First-principles data

Within r²SCAN+rVV10 on rescaled r²SCAN geometries, H trapped at a vacancy of N in TiAlN2 [I41/amd] (remark: not checked against measurements) is found to have a log₁₀ c_v for 50% H trapping at 100 °C (c_v in vacancies per host atom) of -35.9, a log₁₀ c_v for 50% H trapping at 400 °C (c_v in vacancies per host atom) of -20.0 and a log₁₀ c_v for 50% H trapping at 800 °C (c_v in vacancies per host atom) of -12.6. Within r²SCAN, the V_Ni–H complex in nickel monosilicide (NiSi) [Pnma, orthorhombic] (remark: not checked against measurements) is found to have a log₁₀ c_v for 50% H trapping at 100 °C (c_v in vacancies per host atom) of -5.1, a log₁₀ c_v for 50% H trapping at 400 °C (c_v in vacancies per host atom) of -3.1 and a log₁₀ c_v for 50% H trapping at 800 °C (c_v in vacancies per host atom) of -2.2. The H–vacancy complex in metallic silver (Ag) [Fm-3m, cubic] was studied in PBEsol on rescaled r²SCAN geometries (remark: not checked against measurements), where its log₁₀ c_v for 50% H trapping at 100 °C (c_v in vacancies per host atom) equals -2.8, its log₁₀ c_v for 50% H trapping at 400 °C (c_v in vacancies per host atom) equals -1.8 and its log₁₀ c_v for 50% H trapping at 800 °C (c_v in vacancies per host atom) equals -1.3. Within r²SCAN+rVV10 on rescaled r²SCAN geometries, the V_Al–H complex in Ni2Al3 [P-3m1, trigonal] (lowest-energy Al site) (remark: not checked against measurements; includes the vacancy's move to another kind of site) is found to have a log₁₀ c_v for 50% H trapping at 100 °C (c_v in vacancies per host atom) of -12.5, a log₁₀ c_v for 50% H trapping at 400 °C (c_v in vacancies per host atom) of -7.5 and a log₁₀ c_v for 50% H trapping at 800 °C (c_v in vacancies per host atom) of -5.2. The V_N–H complex in titanium(III) nitride (TiN) [Fm-3m, cubic] was studied in PBEsol on rescaled r²SCAN geometries (remark: not checked against measurements), where its log₁₀ c_v for 50% H trapping at 100 °C (c_v in vacancies per host atom) equals -38.9, its log₁₀ c_v for 50% H trapping at 400 °C (c_v in vacancies per host atom) equals -21.6 and its log₁₀ c_v for 50% H trapping at 800 °C (c_v in vacancies per host atom) equals -13.5. Within PBEsol on rescaled r²SCAN geometries, H trapped at a vacancy of V in VC [Fm-3m] (remark: not checked against measurements; run without spin, though r2SCAN would give the crystal moments; the lone vacancy reconstructs, with host C displaced off the lattice sites) is found to have a log₁₀ c_v for 50% H trapping at 100 °C (c_v in vacancies per host atom) of -29.0, a log₁₀ c_v for 50% H trapping at 400 °C (c_v in vacancies per host atom) of -16.0 and a log₁₀ c_v for 50% H trapping at 800 °C (c_v in vacancies per host atom) of -10.0. Within RPBE on rescaled r²SCAN geometries, the V_Rh–H complex in rhodium aluminide (RhAl) [Pm-3m, cubic] (remark: not checked against measurements) is found to have a log₁₀ c_v for 50% H trapping at 100 °C (c_v in vacancies per host atom) of -10.4, a log₁₀ c_v for 50% H trapping at 400 °C (c_v in vacancies per host atom) of -5.8 and a log₁₀ c_v for 50% H trapping at 800 °C (c_v in vacancies per host atom) of -3.7. Within r²SCAN+rVV10 on rescaled r²SCAN geometries, H trapped at a vacancy of Ni in Ni2Si [Pnma] (the lowest of the inequivalent Ni sites) (remark: not checked against measurements; includes the vacancy's move to another kind of site) is found to have a log₁₀ c_v for 50% H trapping at 100 °C (c_v in vacancies per host atom) of -5.3, a log₁₀ c_v for 50% H trapping at 400 °C (c_v in vacancies per host atom) of -3.2 and a log₁₀ c_v for 50% H trapping at 800 °C (c_v in vacancies per host atom) of -2.2. Within r²SCAN, the V_C–H complex in tungsten monocarbide (WC) [P-6m2, hexagonal] (remark: not checked against measurements) is found to have a log₁₀ c_v for 50% H trapping at 100 °C (c_v in vacancies per host atom) of -6.1, a log₁₀ c_v for 50% H trapping at 400 °C (c_v in vacancies per host atom) of -3.7 and a log₁₀ c_v for 50% H trapping at 800 °C (c_v in vacancies per host atom) of -2.7. The V_O–H complex in iridium(IV) oxide (IrO2) [P42/mnm, tetragonal] was studied in RPBE on rescaled r²SCAN geometries (remark: not checked against measurements), where its log₁₀ c_v for 50% H trapping at 100 °C (c_v in vacancies per host atom) equals -11.6, its log₁₀ c_v for 50% H trapping at 400 °C (c_v in vacancies per host atom) equals -6.5 and its log₁₀ c_v for 50% H trapping at 800 °C (c_v in vacancies per host atom) equals -4.2. Within RPBE on rescaled r²SCAN geometries, the V_C–H complex in Ti2CN [I41/amd, tetragonal] (remark: not checked against measurements; the lone vacancy reconstructs, with one N atom moved from its own site to a site of C) is found to have a log₁₀ c_v for 50% H trapping at 100 °C (c_v in vacancies per host atom) of -28.7, a log₁₀ c_v for 50% H trapping at 400 °C (c_v in vacancies per host atom) of -16.0 and a log₁₀ c_v for 50% H trapping at 800 °C (c_v in vacancies per host atom) of -10.1. Within PBEsol on rescaled r²SCAN geometries, H trapped at a vacancy of C in V2AlC [P63/mmc] (remark: not checked against measurements) is found to have a log₁₀ c_v for 50% H trapping at 100 °C (c_v in vacancies per host atom) of -16.6, a log₁₀ c_v for 50% H trapping at 400 °C (c_v in vacancies per host atom) of -9.3 and a log₁₀ c_v for 50% H trapping at 800 °C (c_v in vacancies per host atom) of -5.9. The H–vacancy complex in nickel (Ni) [Fm-3m, cubic] (ferromagnetic phase) was studied in PBEsol on rescaled RPBE geometries (remark: not checked against measurements), where its log₁₀ c_v for 50% H trapping at 100 °C (c_v in vacancies per host atom) equals -4.5, its log₁₀ c_v for 50% H trapping at 400 °C (c_v in vacancies per host atom) equals -2.9 and its log₁₀ c_v for 50% H trapping at 800 °C (c_v in vacancies per host atom) equals -2.2. Within r²SCAN, H trapped at a vacancy of Al in NbAl3 [I4/mmm] (the lowest of the inequivalent Al sites) (remark: not checked against measurements; it has a very soft mode at the vacancy, so its vibrations are rough) is found to have a log₁₀ c_v for 50% H trapping at 100 °C (c_v in vacancies per host atom) of -13.2, a log₁₀ c_v for 50% H trapping at 400 °C (c_v in vacancies per host atom) of -7.8 and a log₁₀ c_v for 50% H trapping at 800 °C (c_v in vacancies per host atom) of -5.4. Within r²SCAN, the V_Pt–H complex in platinum dialuminide (PtAl2) [Fm-3m, cubic] (remark: not checked against measurements) is found to have a log₁₀ c_v for 50% H trapping at 100 °C (c_v in vacancies per host atom) of -9.4, a log₁₀ c_v for 50% H trapping at 400 °C (c_v in vacancies per host atom) of -5.4 and a log₁₀ c_v for 50% H trapping at 800 °C (c_v in vacancies per host atom) of -3.6. The H–vacancy complex in palladium (Pd) [Fm-3m, cubic] was studied in r²SCAN+rVV10 on rescaled r²SCAN geometries (remark: not checked against measurements; run without spin, though r2SCAN would give the crystal moments), where its log₁₀ c_v for 50% H trapping at 100 °C (c_v in vacancies per host atom) equals -2.3, its log₁₀ c_v for 50% H trapping at 400 °C (c_v in vacancies per host atom) equals -1.1 and its log₁₀ c_v for 50% H trapping at 800 °C (c_v in vacancies per host atom) equals -0.5. The V_Al–H complex in Ti2AlC [P63/mmc, hexagonal] was studied in RPBE on rescaled r²SCAN geometries (remark: not checked against measurements), where its log₁₀ c_v for 50% H trapping at 100 °C (c_v in vacancies per host atom) equals -9.9, its log₁₀ c_v for 50% H trapping at 400 °C (c_v in vacancies per host atom) equals -5.6 and its log₁₀ c_v for 50% H trapping at 800 °C (c_v in vacancies per host atom) equals -3.6. Within RPBE on rescaled r²SCAN geometries, hydrogen trapped by the vanadium vacancy in divanadium nitride (V2N) [P-31m, trigonal] (remark: not checked against measurements) is found to have a log₁₀ c_v for 50% H trapping at 100 °C (c_v in vacancies per host atom) of -3.3, a log₁₀ c_v for 50% H trapping at 400 °C (c_v in vacancies per host atom) of -2.2 and a log₁₀ c_v for 50% H trapping at 800 °C (c_v in vacancies per host atom) of -1.7.